Computed values

Formula & Space group & System & Theory & Remark & Result \\
\hline
bare tungsten (110) substrate & - & band of the symmetric W-O stretch of O bonded to Mo and two W (mixed with the Mo-O stretch of O bonded to Mo and two W; one mode per cell) at the reacting site before the step MoO2Cl* → MoO2* + Cl* (earlier: MoO2Cl2 dissociates at its bond to Cl), computational cell 1.1 nm² in area & r2SCAN+rVV10 & not checked against measurements; other bonds also changed, which the equation doesn't show & infrared intensity (per cell, field normal to the surface) 1.4 km/mol \\
non-crystalline SiO₂ bearing 4.1 fluorine atoms per nm² & - & etch step (*O)SiF3 + FNO(g) → *ONO + SiF4(g) (FNO breaking the last Si-O back bond; once the site has reacted with 2 HF), surface Si with pre-reaction bonds to F of 1.56, 1.57 and 1.57 Å and to O of 1.60 Å, of which the 1.60 Å one breaks, lateral cell area 1.45 nm² & transition-state theory on RPBE//r2SCAN+rVV10 & r2SCAN+rVV10 missed its lab check on barriers; a lower path may exist; one patch of a glass that a learned potential made; one site of one small amorphous model; the surface is metastable, as it has a lower form & log10 of the rate of crossing the barrier in s⁻¹ (from the gas at 1 Torr, per free site, 25 °C) -17.0; log10 of the rate of crossing the barrier in s⁻¹ (from the gas at 1 Torr, per free site, 250 °C) -9.6; log10 of the rate of crossing the barrier in s⁻¹ (from the gas at 1 Torr, per free site, 600 °C) -5.4; log10 of the rate constant of crossing the barrier in s⁻¹ (from the adsorbed state, 25 °C) -10.2; log10 of the rate constant of crossing the barrier in s⁻¹ (from the adsorbed state, 250 °C) -1.4; log10 of the rate constant of crossing the barrier in s⁻¹ (from the adsorbed state, 600 °C) 3.3 \\
O substituting for N at the Σ13 (510)[001] symmetric tilt grain boundary in rock-salt TiN & - & one solute per 0.91 nm² of boundary area & DFT-r2SCAN & not checked against measurements & Rice-Wang change in the work of separation per solute atom (negative if embrittling) (solute left where the cleavage finds it) 0.14 eV; change in the work of separation per area (solute left where the cleavage finds it) 0.02 J/m²; free-surface segregation energy from a substitutional site in bulk TiN (negative if bound) (solute left where the cleavage finds it) -0.31 eV \\
Si-C bond rupture in the Si(OH)₃-C₂H₅ model cluster by HF₂⁻(aq), representing a pristine or plasma-processed low-k film & - & 3 additional explicit H₂O, etchant at 1 mol L⁻¹, associative reaction path & PBE0-D3(BJ)/SMD//B3LYP-D4 & this method missed its lab check; the change with temperature is unreliable & log10 of the Eyring rate per bond in s⁻¹ (80 °C, 1 mol/L of etchant) -12.5 \\
Si(100)-(2×1) slab with one OH at the same end of every dimer in a row and one H at the opposite end & - & Al atom (bonded to C and 2 Cl, and to O of the surface) of intact adsorbed AlMeCl2, surface coverage 0.85 nm⁻² & r2SCAN on r2SCAN+rVV10 geometries & the surface is metastable, as it has a lower form & Bader charge of Al (ground state) 2.37 e; Bader charge of Al (with the core hole, counting its charge) 2.55 e; adsorbate's gain of Bader electrons with the core hole (which overstates the charge transfer) 0.16 \\
vanadium disilicide (VSi₂) & P6₂22 & isolated 0.74 nm thick (101̄1) slab, 16-atomic-layer slab with two Si-terminated surfaces, each cleaved 0.60 Å above the underlying Si layer & DFT-r2SCAN & not checked against measurements; magnetic here, unlike the bulk, perhaps spuriously & excess energy over the bulk crystal (0 K, surplus atoms referred to diamond Si) 0.465 eV/atom; excess energy per nominal surface area (0 K, surplus atoms referred to diamond Si) 2.21 J/m² \\
wurtzite ZnO with Sc on 8.33% of the cation sites and compensating vacancies on 4.17% of the cation sites & - & stress-free, one quasi-random Zn42Sc4O48 cell, single domain & r2SCAN+rVV10 & not checked against measurements & piezoelectric constant e31 -0.56 C/m²; piezoelectric constant e15 -0.42 C/m²; piezoelectric constant e31,f of a clamped film -1.76 C/m² \\
amorphous oxide of Ga and Zn in the atomic ratio 1:5 & - & Zn atom (bonded to 4 O; to 5 O without the defect; 3.90 Å from the defect) at interstitial H (charge -1; as a hydroxyl; nearest metals Zn at 2.3 Å, Zn at 2.4 Å, Zn at 2.5 Å, Ga at 2.5 Å and Zn at 2.7 Å) & DFT-r2SCAN & such values missed their lab check; a learned potential made the glass; metals trap two of the electrons, and in HSE06 such forms are almost never as stable as charge +1; includes a lasting rearrangement of the glass & quadrupole coupling C_Q of ⁶⁷Zn -17.4 MHz; field-gradient asymmetry η 0.49 \\
PtAl2 & Fm-3m & Y on Pt's site, rich limits set by the pure elements or spontaneous vacancies, ignoring other compounds & optB86b-vdW on r2SCAN geometries & not checked against measurements & solution energy (Pt-rich, Y from bulk Y) 3.31 eV; solution energy (Al-rich, Y from bulk Y) 0.66 eV \\
Pt2Si & I4/mmm & free-standing 0.61 nm thick (112) film, 3 atomic layers, 300 K, current along [11-1] & PBEsol + non-self-consistent spin-orbit coupling on rescaled r2SCAN geometries & not checked against measurements & ballistic conductance per width 5.09 G₀/nm; ballistic conductance per cross-sectional area 0.648 ×10¹⁵ S/m²; ratio to the bulk's ballistic conductance per area 0.856; ratio to the bulk's conductivity (at the same constant relaxation time) 0.787 \\
trimolybdenum silicide (Mo₃Si) & Pm3̄n & isolated 0.92 nm thick (100) slab, 7-layer slab, Mo/Si-terminated on both sides & PBEsol + non-self-consistent spin-orbit coupling on rescaled r2SCAN geometries & - & density of states at the Fermi level 0.713 states/(eV atom) \\
gas-phase reaction Mo(cyclo[CH2CHCHCHCHCHCH])(CO)2 + Si(NH2)(OSiH3)3 → MoH(NHSi(OSiH3)3)(cyclo[CH2CHCHCHCHCHCH])(CO)2 & - & second reactant: a molecular model of an amino group on oxide; surface modeled: silicon oxynitride & transition-state theory with Eckart tunneling on r2SCAN-D4//ωB97X-D3(BJ) & not checked against measurements & log10 of the rate constant in cm³ molecule⁻¹ s⁻¹ (100 °C, high-pressure limit) -16.7; log10 of the rate constant in cm³ molecule⁻¹ s⁻¹ (200 °C, high-pressure limit) -16.9; log10 of the rate constant in cm³ molecule⁻¹ s⁻¹ (300 °C, high-pressure limit) -17.0; log10 of the rate constant in cm³ molecule⁻¹ s⁻¹ (400 °C, high-pressure limit) -17.0 \\